Computed values

Within Tersoff (force field), Ge7Si in P3m1, No. 156 (biaxially strained by +3% in the (0001) plane, cell otherwise fixed) (remark: without LO-TO splitting) is found to have a highest zone-center phonon of 402 cm-1.
MgCaAsI in Pmm2, No. 25 was studied in DFT (PBEsol) (remark: without LO-TO splitting), where its highest zone-center phonon equals 336 cm-1.
Within MACE-MPA-0 (machine-learned potential), CdHgPBr in Pmm2 (+1.5% uniaxial strain along [010]) (remark: without LO-TO splitting) is found to have a highest zone-center phonon of 350 cm-1.
HfZrC2 in P4/mmm (-4.5% uniaxial strain along [100], other dimensions held) was studied in DFT (LDA) (remark: without LO-TO splitting), where its highest zone-center phonon equals 582 cm-1.
Within MACE-MPA-0 (machine-learned potential), Mn2SmSi2 in I4/mmm, No. 139 (-3% (001) biaxial strain) (remark: without LO-TO splitting) is found to have a highest zone-center phonon of 360 cm-1.
InSnCuAu in P3m1, No. 156 was studied in DFT (PBE) (remark: without LO-TO splitting), where its highest zone-center phonon equals 192 cm-1.
Within DFT (PBEsol), Li3BaGaTe4 in P-43m (remark: without LO-TO splitting) is found to have a highest zone-center phonon of 352 cm-1.
Within DFT (LDA), As3Sb in Pm, No. 6 (at 1 gigapascals) (remark: without LO-TO splitting) is found to have a highest zone-center phonon of 216 cm-1.